Relaxed structures from a DFT study of the etch step (*N)2SiF2 + PF3(g) → (*N)SiF3 + *N(PF2) (PF3 breaking the Si-N back bond; once the site has reacted with 1 HF; the site also has a dative bond to *NH2) on β-Si3N4(0001) with 6.0 NH2 and 6.0 NH per nm²

They can include metastable forms, forms that only their symmetry keeps from distorting, and reference structures, such as a clean host or a free molecule. Many lattices were held, and may come from another functional. Learned potentials proposed many of the starting structures, and made any amorphous part.

A slab (5 F, 44 H, 68 N, 1 P and 45 Si atoms), relaxed in r2SCAN+rVV10 with the first 60 atoms held:
163
Lattice="13.1581 0 0 -6.5791 11.3953 0 0 0 25" pbc="T T F"
H 10.907 0.976 6
H 6.859 1.361 6
H 1.971 1.461 6
H 4.328 4.775 6
H 0.28 5.159 6
H 8.55 5.26 6
H -2.251 8.573 6
H 6.859 8.958 6
H 1.971 9.058 6
H 4.546 1.866 6.36
H -0.657 2.727 6.36
H 9.269 3.005 6.359
H -2.033 5.664 6.36
H 5.922 6.525 6.36
H 2.689 6.803 6.359
H 4.546 9.463 6.36
H -0.657 10.323 6.36
H -3.89 10.602 6.359
N 8.772 0 7.197
Si 10.487 0.212 7.197
Si 7.731 1.379 7.197
Si 1.52 2.207 7.197
N -0.203 2.392 7.197
N 4.609 2.426 7.197
N 8.752 2.779 7.197
N 2.193 3.798 7.197
Si 3.908 4.011 7.197
Si 1.152 5.177 7.197
Si 8.099 6.006 7.197
N -1.97 6.225 7.197
N 6.376 6.191 7.197
N 2.173 6.577 7.197
N -4.386 7.597 7.197
Si -2.672 7.809 7.197
Si 7.731 8.975 7.197
Si 1.52 9.804 7.197
N -0.203 9.989 7.197
N 4.609 10.023 7.197
N -4.406 10.375 7.197
N 4.386 0 8.649
N 10.985 1.02 8.649
N 1.97 1.372 8.649
N 6.783 1.406 8.649
Si 5.059 1.591 8.649
Si -1.152 2.42 8.649
Si 9.251 3.586 8.649
N -2.193 3.799 8.649
N 4.406 4.818 8.649
N 0.203 5.205 8.649
N 8.549 5.171 8.649
Si -1.52 5.389 8.649
Si 5.427 6.218 8.649
Si 2.672 7.384 8.649
N 4.386 7.597 8.649
N -2.173 8.617 8.649
N 1.97 8.969 8.649
N 6.782 9.003 8.649
Si 5.059 9.188 8.649
Si -1.152 10.017 8.649
Si -3.908 11.183 8.649
Si 10.493 0.191 10.093
Si 7.744 1.374 10.094
Si 1.516 2.195 10.139
N -0.215 2.399 10.084
N 4.626 2.42 10.094
N 8.767 2.781 10.095
N 2.196 3.789 10.121
Si 3.911 4.001 10.097
Si 1.166 5.174 10.096
Si 8.086 6.014 10.097
N -1.948 6.222 10.094
N 6.362 6.192 10.091
N 2.172 6.588 10.093
N -4.383 7.6 10.119
Si -2.664 7.806 10.105
Si 7.741 8.991 10.1
Si 1.497 9.797 10.102
N -0.225 9.99 10.099
N 4.623 10.009 10.097
N -4.401 10.399 10.109
N 2.2 11.383 10.119
N 6.813 1.376 11.542
Si -1.199 2.423 11.484
Si 9.24 3.609 11.544
N 4.383 4.832 11.534
N 8.538 5.181 11.549
Si -1.489 5.398 11.548
Si 5.412 6.21 11.547
N 6.786 8.977 11.544
N 10.992 1.001 11.554
N 1.911 1.389 11.618
Si 5.1 1.603 11.552
N -2.196 3.813 11.627
N 0.227 5.164 11.556
Si 2.659 7.391 11.557
N -2.181 8.61 11.559
N 1.943 8.964 11.555
Si 5.076 9.175 11.554
Si -1.182 10.02 11.561
Si -3.93 11.223 11.583
N 4.38 0.026 11.656
N 4.377 7.597 11.653
N -0.202 2.421 12.939
N 4.744 2.555 12.924
N 8.751 2.723 12.919
N 6.416 6.189 12.932
N -1.991 6.268 12.924
N 2.161 6.515 12.942
N -0.171 10.014 12.943
N 4.569 10.042 12.945
N -4.471 10.313 12.93
Si 10.454 0.202 13.004
Si 7.723 1.364 13.014
Si 3.928 4.046 13.008
Si 1.176 5.126 13.015
Si 8.11 6.007 13.01
Si -2.685 7.829 13.035
Si 7.708 8.932 13.013
Si 1.52 9.798 13.013
N 8.771 7.586 13.15
N 2.181 11.388 13.145
Si 1.631 2.142 13.249
N 2.227 3.762 13.178
H -0.388 3.298 13.466
H -0.706 1.754 13.582
H 2.922 6.473 13.624
H 6.079 6.864 13.622
H 4.114 9.403 13.601
H -0.514 10.678 13.637
H 4.468 1.934 13.676
H -2.292 5.637 13.662
H 9.089 3.157 13.77
H -4.097 10.676 13.796
F 2.814 1.188 13.932
N 11.111 0.984 14.409
N 0.138 4.99 14.387
N 4.302 4.974 14.417
N 8.621 5.167 14.449
N 6.718 8.824 14.422
N 2.106 8.984 14.418
N 6.791 1.311 14.464
N -2.184 8.501 14.533
H 5.269 5.192 14.61
H -0.471 5.762 14.618
H 1.798 8.034 14.577
H -1.226 8.827 14.565
H 6.026 9.542 14.574
H 6.183 2.078 14.708
H 7.973 4.48 14.815
H 10.593 1.716 14.874
F 1.012 2.077 14.865
H -2.784 9.178 14.983
H 11.577 0.402 15.091
H 0.557 4.569 15.207
H 8.884 5.803 15.193
H 7.269 0.937 15.272
H 3.811 4.685 15.252
H 7.207 8.584 15.274
H 2.079 9.529 15.27
F 3.465 2.276 16.457
P 2.164 2.862 17.126
F 1.484 1.504 17.52
F 2.817 3.145 18.544

A slab (5 F, 44 H, 68 N, 1 P and 45 Si atoms), relaxed in r2SCAN+rVV10 with the first 60 atoms held:
163
Lattice="13.1581 0 0 -6.5791 11.3953 0 0 0 25" pbc="T T F"
H 10.907 0.976 6
H 6.859 1.361 6
H 1.971 1.461 6
H 4.328 4.775 6
H 0.28 5.159 6
H 8.55 5.26 6
H -2.251 8.573 6
H 6.859 8.958 6
H 1.971 9.058 6
H 4.546 1.866 6.36
H -0.657 2.727 6.36
H 9.269 3.005 6.359
H -2.033 5.664 6.36
H 5.922 6.525 6.36
H 2.689 6.803 6.359
H 4.546 9.463 6.36
H -0.657 10.323 6.36
H -3.89 10.602 6.359
N 8.772 0 7.197
Si 10.487 0.212 7.197
Si 7.731 1.379 7.197
Si 1.52 2.207 7.197
N -0.203 2.392 7.197
N 4.609 2.426 7.197
N 8.752 2.779 7.197
N 2.193 3.798 7.197
Si 3.908 4.011 7.197
Si 1.152 5.177 7.197
Si 8.099 6.006 7.197
N -1.97 6.225 7.197
N 6.376 6.191 7.197
N 2.173 6.577 7.197
N -4.386 7.597 7.197
Si -2.672 7.809 7.197
Si 7.731 8.975 7.197
Si 1.52 9.804 7.197
N -0.203 9.989 7.197
N 4.609 10.023 7.197
N -4.406 10.375 7.197
N 4.386 0 8.649
N 10.985 1.02 8.649
N 1.97 1.372 8.649
N 6.783 1.406 8.649
Si 5.059 1.591 8.649
Si -1.152 2.42 8.649
Si 9.251 3.586 8.649
N -2.193 3.799 8.649
N 4.406 4.818 8.649
N 0.203 5.205 8.649
N 8.549 5.171 8.649
Si -1.52 5.389 8.649
Si 5.427 6.218 8.649
Si 2.672 7.384 8.649
N 4.386 7.597 8.649
N -2.173 8.617 8.649
N 1.97 8.969 8.649
N 6.782 9.003 8.649
Si 5.059 9.188 8.649
Si -1.152 10.017 8.649
Si -3.908 11.183 8.649
Si 10.494 0.19 10.093
Si 7.746 1.372 10.092
Si 1.514 2.193 10.14
N -0.216 2.4 10.082
N 4.627 2.422 10.093
N 8.765 2.781 10.095
N 2.195 3.787 10.123
Si 3.909 4.003 10.098
Si 1.165 5.173 10.096
Si 8.085 6.015 10.097
N -1.947 6.223 10.094
N 6.361 6.192 10.092
N 2.171 6.588 10.093
N -4.383 7.6 10.119
Si -2.664 7.807 10.106
Si 7.741 8.991 10.101
Si 1.498 9.797 10.102
N -0.224 9.989 10.099
N 4.625 10.009 10.097
N -4.399 10.397 10.11
N 2.202 11.382 10.118
N 6.816 1.371 11.539
Si 5.105 1.607 11.549
Si -1.202 2.427 11.48
Si 9.237 3.612 11.543
N 4.376 4.837 11.534
N 8.533 5.182 11.55
Si -1.489 5.398 11.548
Si 5.409 6.211 11.548
N 6.788 8.978 11.546
N 10.992 1.002 11.553
N 1.907 1.383 11.62
N -2.201 3.816 11.621
N 0.227 5.161 11.557
Si 2.658 7.39 11.557
N -2.182 8.612 11.56
N 1.943 8.964 11.555
Si 5.078 9.177 11.556
Si -1.18 10.021 11.561
Si -3.925 11.222 11.583
N 4.383 0.029 11.656
N 4.376 7.599 11.654
N -0.206 2.435 12.928
N 4.772 2.574 12.917
N 8.75 2.725 12.919
N 6.411 6.189 12.935
N -1.99 6.267 12.924
N 2.157 6.511 12.94
N -0.17 10.013 12.944
N 4.577 10.046 12.947
N -4.467 10.317 12.934
Si 10.459 0.204 13.006
Si 7.728 1.362 13.01
Si 3.927 4.047 13.01
Si 1.178 5.118 13.015
Si 8.106 6.008 13.01
Si -2.685 7.827 13.035
Si 7.71 8.937 13.015
Si 1.523 9.798 13.013
N 8.77 7.587 13.15
N 2.185 11.387 13.143
N 2.227 3.752 13.184
Si 1.629 2.127 13.251
H -0.391 3.311 13.453
H -0.706 1.77 13.571
H 2.917 6.478 13.623
H 6.072 6.861 13.625
H 4.13 9.407 13.608
H -0.512 10.678 13.637
H 4.526 1.955 13.68
H -2.289 5.637 13.664
H 9.092 3.156 13.77
H -4.082 10.674 13.797
F 2.87 1.205 13.92
N 11.109 0.987 14.41
N 0.145 4.98 14.391
N 4.291 4.966 14.426
N 6.725 8.83 14.43
N 2.105 8.982 14.418
N 6.798 1.305 14.463
N 8.619 5.172 14.451
N -2.184 8.493 14.536
H 5.249 5.194 14.646
H -0.462 5.749 14.639
H 1.792 8.034 14.577
H -1.228 8.825 14.568
H 6.053 9.564 14.595
H 6.204 2.082 14.712
F 1.007 1.971 14.823
H 7.97 4.484 14.817
H 10.599 1.715 14.888
H -2.79 9.159 14.994
H 11.615 0.419 15.076
H 0.557 4.534 15.201
H 3.742 4.751 15.246
H 8.877 5.812 15.194
H 7.291 0.942 15.268
H 7.226 8.586 15.274
H 2.081 9.526 15.27
P 3.817 1.971 16.562
F 2.941 0.7 16.842
F 2.731 3.075 16.857
F 4.52 2.03 17.981

A slab (5 F, 44 H, 68 N, 1 P and 45 Si atoms), relaxed in r2SCAN+rVV10 with the first 60 atoms held:
163
Lattice="13.1581 0 0 -6.5791 11.3953 0 0 0 25" pbc="T T F"
H 10.907 0.976 6
H 6.859 1.361 6
H 1.971 1.461 6
H 4.328 4.775 6
H 0.28 5.159 6
H 8.55 5.26 6
H -2.251 8.573 6
H 6.859 8.958 6
H 1.971 9.058 6
H 4.546 1.866 6.36
H -0.657 2.727 6.36
H 9.269 3.005 6.359
H -2.033 5.664 6.36
H 5.922 6.525 6.36
H 2.689 6.803 6.359
H 4.546 9.463 6.36
H -0.657 10.323 6.36
H -3.89 10.602 6.359
N 8.772 0 7.197
Si 10.487 0.212 7.197
Si 7.731 1.379 7.197
Si 1.52 2.207 7.197
N -0.203 2.392 7.197
N 4.609 2.426 7.197
N 8.752 2.779 7.197
N 2.193 3.798 7.197
Si 3.908 4.011 7.197
Si 1.152 5.177 7.197
Si 8.099 6.006 7.197
N -1.97 6.225 7.197
N 6.376 6.191 7.197
N 2.173 6.577 7.197
N -4.386 7.597 7.197
Si -2.672 7.809 7.197
Si 7.731 8.975 7.197
Si 1.52 9.804 7.197
N -0.203 9.989 7.197
N 4.609 10.023 7.197
N -4.406 10.375 7.197
N 4.386 0 8.649
N 10.985 1.02 8.649
N 1.97 1.372 8.649
N 6.783 1.406 8.649
Si 5.059 1.591 8.649
Si -1.152 2.42 8.649
Si 9.251 3.586 8.649
N -2.193 3.799 8.649
N 4.406 4.818 8.649
N 0.203 5.205 8.649
N 8.549 5.171 8.649
Si -1.52 5.389 8.649
Si 5.427 6.218 8.649
Si 2.672 7.384 8.649
N 4.386 7.597 8.649
N -2.173 8.617 8.649
N 1.97 8.969 8.649
N 6.782 9.003 8.649
Si 5.059 9.188 8.649
Si -1.152 10.017 8.649
Si -3.908 11.183 8.649
N 8.753 0.017 10.118
Si 10.47 0.214 10.099
Si 7.726 1.411 10.109
Si 1.516 2.171 10.15
N -0.223 2.401 10.11
N 4.608 2.422 10.086
N 8.757 2.809 10.102
Si 3.905 4.006 10.121
Si 1.161 5.186 10.132
Si 8.084 5.993 10.097
N -1.926 6.216 10.106
N 6.362 6.172 10.084
N 2.173 6.597 10.098
N 8.783 7.57 10.12
Si -2.661 7.795 10.097
Si 7.74 8.945 10.087
Si 1.506 9.821 10.089
N -0.214 9.988 10.084
N 4.621 10.036 10.087
N -4.341 10.302 10.054
N 2.183 3.787 10.194
Si -3.823 11.169 11.437
N 1.959 1.265 11.517
Si -1.209 2.397 11.523
Si 5.415 6.235 11.539
Si 2.688 7.454 11.524
N -2.177 8.629 11.543
N 6.791 8.938 11.523
N 1.946 9.004 11.543
Si -1.134 10.005 11.547
N 4.431 0.001 11.637
N 10.863 1.073 11.553
N 6.773 1.47 11.559
Si 5.05 1.625 11.563
Si 9.245 3.609 11.57
N 4.384 4.833 11.578
N 0.251 5.229 11.643
N 8.556 5.189 11.552
Si -1.489 5.399 11.579
N 4.397 7.628 11.602
Si 5.079 9.215 11.551
N -2.177 3.81 11.686
F 13.073 0.007 12.074
H 0.645 3.086 12.805
N -0.05 2.342 12.91
N 4.463 2.488 12.914
N -2.072 6.275 12.922
N 6.462 6.282 12.876
N 2.247 6.639 12.938
N -0.165 9.999 12.942
N 4.484 10.049 12.921
N -4.518 10.471 12.92
Si 10.418 0.238 13.016
Si 1.02 0.774 13.024
Si 7.682 1.398 13.031
N 8.721 2.762 12.961
Si 8.138 6.064 12.987
Si -2.676 7.872 13.013
Si 7.679 8.965 12.993
Si 1.528 9.821 13.02
Si 3.958 4.107 13.105
Si 1.153 5.377 13.142
N -4.372 7.667 13.15
N 8.718 0.03 13.172
H 3.935 1.862 13.517
H 9.482 2.729 13.64
H -2.543 5.652 13.584
H 3.026 6.596 13.595
H 6.096 6.914 13.589
H 4.039 9.411 13.582
H -0.504 10.698 13.607
N 2.249 4.086 13.663
H -3.799 10.452 13.65
H -0.559 2.548 13.774
F 2.217 1.344 14.038
H -0.772 6.005 14.291
F 0.23 0.282 14.42
N 10.861 1.171 14.411
N 6.65 1.311 14.404
N 4.632 5.017 14.395
H 5.632 5.144 14.414
N 8.685 5.251 14.41
N -2.264 8.786 14.409
N 6.691 8.866 14.392
N 2.096 9.028 14.443
H 5.92 2.001 14.525
H 8.367 4.301 14.546
N 0.075 5.478 14.465
H 6.071 9.65 14.547
H 1.796 8.084 14.637
H -1.294 9.009 14.581
H 11.762 0.948 14.821
H 10.152 1.147 15.132
P 1.896 3.489 15.215
H 7.22 8.679 15.236
H 7.073 1.043 15.281
H 4.256 4.86 15.318
H 8.618 5.788 15.265
H -2.743 8.515 15.257
H 2.098 9.6 15.276
H 0.472 5.692 15.368
F 3.309 2.845 15.636
F 2.204 4.829 16.13

A slab (5 F, 44 H, 68 N, 1 P and 45 Si atoms), relaxed in r2SCAN+rVV10 with the first 60 atoms held:
163
Lattice="13.1581 0 0 -6.5791 11.3953 0 0 0 25" pbc="T T F"
H 10.907 0.976 6
H 6.859 1.361 6
H 1.971 1.461 6
H 4.328 4.775 6
H 0.28 5.159 6
H 8.55 5.26 6
H -2.251 8.573 6
H 6.859 8.958 6
H 1.971 9.058 6
H 4.546 1.866 6.36
H -0.657 2.727 6.36
H 9.268 3.005 6.359
H -2.033 5.664 6.36
H 5.922 6.525 6.36
H 2.69 6.803 6.359
H 4.546 9.463 6.36
H -0.657 10.323 6.36
H -3.89 10.602 6.359
N 8.772 0 7.197
Si 10.487 0.212 7.197
Si 7.731 1.378 7.197
Si 1.52 2.207 7.197
N -0.203 2.392 7.197
N 4.609 2.426 7.197
N 8.752 2.779 7.197
N 2.193 3.798 7.197
Si 3.908 4.011 7.197
Si 1.152 5.177 7.197
Si 8.099 6.006 7.197
N -1.97 6.225 7.197
N 6.376 6.19 7.197
N 2.173 6.577 7.197
N -4.386 7.597 7.197
Si -2.672 7.809 7.197
Si 7.731 8.975 7.197
Si 1.52 9.804 7.197
N -0.203 9.989 7.197
N 4.609 10.023 7.197
N -4.406 10.375 7.197
N 4.386 0 8.649
N 10.985 1.02 8.649
N 1.97 1.372 8.649
N 6.782 1.406 8.649
Si 5.059 1.591 8.649
Si -1.152 2.42 8.649
Si 9.251 3.586 8.649
N -2.193 3.798 8.649
N 4.406 4.818 8.649
N 0.203 5.205 8.649
N 8.549 5.171 8.649
Si -1.52 5.39 8.649
Si 5.427 6.218 8.649
Si 2.672 7.384 8.649
N 4.386 7.597 8.649
N -2.173 8.617 8.649
N 1.97 8.969 8.649
N 6.782 9.003 8.649
Si 5.059 9.188 8.649
Si -1.152 10.017 8.649
Si -3.908 11.183 8.649
N 8.756 0.027 10.114
Si 10.474 0.219 10.102
Si 7.725 1.417 10.11
N -0.223 2.4 10.11
N 4.61 2.422 10.086
N 8.76 2.812 10.105
Si 3.902 4.004 10.114
Si 1.162 5.177 10.128
Si 8.082 5.991 10.101
N -1.922 6.216 10.109
N 6.357 6.171 10.09
N 2.168 6.596 10.098
N 8.782 7.568 10.12
Si -2.662 7.793 10.097
Si 7.739 8.943 10.087
Si 1.509 9.833 10.084
N -0.212 9.989 10.083
N 4.619 10.035 10.09
N -4.343 10.3 10.052
Si 1.515 2.165 10.152
N 2.185 3.78 10.186
Si -3.827 11.164 11.439
N 1.958 1.26 11.516
Si -1.195 2.402 11.532
Si 5.408 6.23 11.546
Si 2.672 7.465 11.516
N -2.184 8.63 11.541
N 6.785 8.929 11.523
N 1.961 9.03 11.534
Si -1.136 10.002 11.544
N 10.871 1.077 11.557
N 6.771 1.473 11.561
Si 5.046 1.619 11.562
Si 9.251 3.611 11.574
N 4.363 4.839 11.57
N 0.261 5.201 11.634
N 8.554 5.187 11.555
Si -1.476 5.4 11.583
N 4.385 7.623 11.623
Si 5.074 9.211 11.554
N -2.15 11.392 11.635
N -2.171 3.813 11.698
F 13.078 0.003 12.093
N -0.046 2.332 12.932
N 4.452 2.476 12.915
H 0.661 3.073 12.907
N -2.044 6.291 12.92
N 6.451 6.262 12.891
N 2.141 6.705 12.928
N -0.166 9.992 12.941
N 4.482 10.05 12.925
N -4.515 10.456 12.919
Si 10.422 0.242 13.017
Si 1.032 0.772 13.043
Si 7.681 1.399 13.033
N 8.723 2.762 12.964
Si 8.135 6.053 12.995
Si -2.681 7.87 13.011
Si 7.677 8.958 12.991
Si 1.527 9.828 13.015
Si 3.937 4.086 13.082
Si 1.144 5.373 13.149
N 8.722 0.034 13.171
N -4.377 7.657 13.151
H 3.869 1.866 13.49
H 9.481 2.731 13.644
H -2.44 5.672 13.629
H 6.104 6.898 13.61
H 4.051 9.41 13.59
H -3.796 10.438 13.648
H -0.502 10.694 13.604
N 2.262 4.121 13.696
H 2.758 6.905 13.706
H -0.579 2.468 13.794
F 2.22 1.336 14.029
F 0.236 0.263 14.435
N 10.872 1.162 14.42
N 6.648 1.307 14.402
N 8.686 5.246 14.421
H -0.53 6.345 14.405
N -2.275 8.784 14.41
N 6.684 8.858 14.392
H 5.877 1.953 14.51
H 5.698 4.713 14.499
N 4.687 4.767 14.479
N 0.17 5.624 14.533
N 2.068 9.038 14.464
H 6.082 9.659 14.54
H 8.374 4.293 14.559
H -1.314 9.037 14.585
H 11.766 0.911 14.832
H 4.428 5.705 14.757
H 1.588 8.198 14.76
H -0.241 4.851 15.036
H 10.158 1.15 15.138
H 7.227 8.696 15.233
H 2.154 9.678 15.245
H 7.056 1.044 15.287
H 8.604 5.786 15.273
H -2.762 8.531 15.258
P 2.289 4.009 15.437
F 0.895 3.19 15.622
F 3.216 2.751 15.729
